DFT results

At the r²SCAN level, Al₂Cu₄ZrSr in P6̄m2 shows a magnitude of e²qQ/h at the Zr site of 12.5 MHz, a highest Zr NQR frequency of 3.76 MHz, an EFG tensor eigenvalue Vzz for Al of 3.71 ×10²¹ V/m², an Al-site field-gradient asymmetry parameter of 0.00, a magnitude of e²qQ/h at the Al site of 13.2 MHz and a highest Al NQR frequency of 3.95 MHz.
At the r²SCAN level, Ta₃Bi₇O₁₈ in P1 shows a ratio of bulk modulus to shear modulus of 1.71, a longitudinal sound velocity of 3.99 km s⁻¹, a shear sound velocity of 2.29 km s⁻¹, a mean sound velocity vm of 2.54 km s⁻¹, a characteristic Debye temperature Θ of 309 K and a minimum lattice contribution to the thermal conductivity of 0.79 W/mK.
According to r²SCAN, Cu₃Pd₃Mg₂ in Pmmm has a ratio of absorption cross-section to particle volume for a small sphere suspended in water at wavelengths of 400 to 700 nm of 20 μm²/μm³ and a ratio of absorption cross-section to particle volume for a small sphere suspended in water at wavelengths of 700 to 1350 nm of 4.3 μm²/μm³.
At the r²SCAN level, Al₄Ga₃Sr₂Ge in P4̄m2 shows a (ρλ)_max (worst transport axis) of 112 ×10⁻¹⁶ Ω m².